Calculated properties

Co2 Ga2 Sn1 [No. 164] | HSE06 | calculated bandgap: 0.00 eV